Computed values

Within r2SCAN, a defect pair of an oxygen interstitial and silicon substituting for hafnium in ordered Hf0.5Zr0.5O2 in Pc (polar orthorhombic phase, Hf and Zr in alternate (001) planes, charge +2, at a 4-fold site of O, C1 symmetry, atom: the defect's O with the longer distance to its nearest O, with 1 O, 2 Hf and 1 Zr as neighbours) is found to have an on-site force constant along the stiffest axis (all other atoms fixed) of 27.3 eV/Å², a second-largest eigenvalue of the single-atom Hessian (all other atoms frozen) of 11.5 eV/Å² and an on-site force constant along the softest direction (all other atoms fixed) of 9.42 eV/Å².